| Crystal | Symmetry | System | Functional | Remark | Result |
|---|---|---|---|---|---|
| gaseous AlMe2(CH2Ph) | - | name: (benzyl)dimethylaluminium | binary-encounter-Bethe (BEB) theory on G0W0 levels//ωB97X-D3(BJ) | this method missed its lab check | peak electron-impact total ionization cross section (TICS) 27.1 Å² |
| the reaction RuHF4* → RuF4* + H* on Al/Ru-terminated RuAl(110) | - | - | harmonic transition-state theory on r²SCAN+rVV10//rev-vdW-DF2 | the same calculation in rev-vdW-DF2 missed its lab check on barriers; the energy of spin polarization is rev-vdW-DF2's; the slab's lower magnetic state isn't used | lg(k_rev/s⁻¹) at 300 °C, site-normalised, unit coverages 6.0 |
| amorphous In-Ga oxide (In:Ga = 2:1) | - | O atom (bonded to 2 In and 1 Ga; 3.96 Å from the defect) at an O vacancy (charge 0; the missing O was bonded to 2 In and 1 Ga; nearest metals In at 1.7 Å, In at 1.9 Å, Ga at 2.0 Å, In at 3.6 Å and In at 3.8 Å) | LAK on r²SCAN geometries | such values missed their lab check; a learned potential made the glass | nuclear quadrupole coupling constant C_Q of ¹⁷O 4.62 MHz |
| gas-phase dissociative ionization e⁻ + Ti(NMe2)3(SMe) → Ti(NMe2)3⁺ + SMe + 2 e⁻ | - | - | PBE0-D3(BJ)//ωB97X-D3(BJ) | not checked against measurements | 0 K thermochemical limit for the reaction 8.92 eV |
| amorphous multicomponent oxide with In, Ga and Zn cations in a mole ratio of 4:1:1 | - | O atom (bonded to 3 In and 1 Zn; 3.00 Å from the defect) at an O vacancy (charge 0; the missing O was bonded to 3 In and 2 Zn; nearest metals In at 1.5 Å, In at 2.3 Å, In at 2.4 Å, Zn at 2.4 Å and Zn at 2.5 Å) | r²SCAN | not checked against measurements; a learned potential made the glass; with the core hole its sign may differ | O 1s XPS binding energy shift (initial-state approximation) referenced to the mean of all O sites in the defect-free film 0.28 eV; O 1s binding energy shift without final-state effects, relative to the same atom in the absence of the defect 0.21 eV |
| 6-layer WS2 polytype stacked AbA CaC BcB CaC AbA BcB (anion sites in capitals, lettered from the bottom) | - | stacking written from the bottom layer up, anion sites capitalized | LDA | not checked against measurements | separation of the closest atomic planes of layers 1 and 2 (numbered bottom to top) 2.934 Å; separation of the closest atomic planes of layers 2 and 3 (numbered bottom to top) 2.943 Å; separation of the closest atomic planes of layers 3 and 4 (numbered bottom to top) 2.944 Å; separation of the closest atomic planes of layers 4 and 5 (numbered bottom to top) 2.941 Å; separation of the closest atomic planes of layers 5 and 6 (numbered bottom to top) 2.934 Å |
| HfC | Fm-3m | Rh migration by the vacancy mechanism, on Hf's site, paired with a vacancy of Hf | r²SCAN | - | Q_Bader(Rh), lowest-energy state 0.18 e; magnetic moment of Rh in the lowest-energy state 0 Bohr magnetons; relaxation volume in the lowest-energy state -3.0 Å³; closest Rh-C contact in the lowest-energy structure 2.19 Å |
| AlN (aluminium nitride) | - | Mn-for-Al substitution, charge +1, spin 3/2, about Cs symmetry, nucleus: Al with 4 N at 1.87 to 1.95 Å, 3.08 Å from the atom with the most spin | DD-PBE0 on HSE06 geometries | the isotropic part lacks core polarization | a_iso(²⁷Al) 5.23 MHz; axial part b of the aluminum-27 hyperfine interaction (A∥ = A_iso + 2b) 0.85 MHz |
| InGaZnO4 (indium gallium zinc oxide) | P2/m, monoclinic | missing O atom next to a Zn-on-Ga antisite defect, Ga and Zn ordered in rows, charge 0, spin 1/2, on the O site with 2 Ga and 2 Zn at a mean 1.99 Å, about Cs symmetry, nucleus: Ga with 5 O at 1.86 to 2.17 Å, 3.35 Å from the atom with the most spin, mean of 2 alike | r²SCAN on HSE06 geometries | this charge is never the stable one | ⁶⁹Ga quadrupolar coupling constant CQ 10.0 MHz; integrated spin magnetization in the atom's Voronoi volume 0.003 electrons |
| α-quartz silicon(IV) oxide | P3221, trigonal | missing O atom next to a C-for-Si substitution, spin magnetic moments of 1 and 0 μB in charge states +1 and 0, respectively, metastable in charge state +1 | HSE06 | one charge is never the lowest (negative U); such energies were too low in their lab check | classical (Franck-Condon) emission energy for radiative electron capture at charge +1 1.52 eV; vertical excitation energy from the VBM to the defect level, initial charge state +1 6.30 eV |
| CdTe (F-43m) with In on 6.25% of the Cd sites (9.0×10²⁰ cm⁻³) | - | periodic array of neutral dopants, at the undoped r2SCAN+rVV10 lattice, no spin-orbit coupling | HSE06 on r²SCAN geometries | not checked against measurements; its carriers are neither clearly free nor bound; the conduction band edge is ill-defined | dopant-induced energy shift of the lowest level arising from conduction-band-edge splitting in the majority-spin channel -0.403 eV; share of spectral weight held by the lowest level resulting from the splitting of the majority-spin CBM 77 %; change in energy on doping of the second-lowest component of the split majority-spin conduction band edge 0.738 eV; SW of the second-lowest conduction-band-edge sublevel, majority spin 22 % |
| isolated TiO2(101) slab of 6 cation layers cleaved from bulk anatase (I41/amd) | - | Al,F co-doped 2×1 cell, 1 Al on Ti and 1 F on O per 39 Å² cell, bare, dopants in the second cation layer | one-shot HSE06 on r²SCAN+rVV10 orbitals and geometries | not checked against measurements; one-shot gaps come out too wide in this compound; the k-mesh can miss a band edge | electron affinity Eea of the film face nearer the dopant atoms 4.28 eV; χ (surface far from the dopants) 4.22 eV; calculated band gap Eg (counting any surface states) 4.16 eV |